Simulation summary

At the DFT-r2SCAN level, Al4 Ca2 Cu1 Zn3 (P-4m2, No. 115) shows an unscreened plasma frequency of 6.02 eV, an rms electron group velocity at EF of 8.52 ×10⁵ m/s, a bulk resistivity × electron mean free path of 11.8 ×10⁻¹⁶ Ω m², a minimum plasma energy ħω_p of 5.67 eV, a maximum plasma energy ħω_p of 6.19 eV and a best-axis ρλ of 10.9 ×10⁻¹⁶ Ω m².
At the DFT-r2SCAN level, HfZn2Al (P4/mmm) shows an unscreened plasma frequency of 5.22 eV, an rms electron group velocity at EF of 7.80 ×10⁵ m/s, a bulk resistivity × electron mean free path of 15.0 ×10⁻¹⁶ Ω m², a minimum plasma energy ħω_p of 4.85 eV, a maximum plasma energy ħω_p of 5.40 eV and a best-axis ρλ of 13.8 ×10⁻¹⁶ Ω m².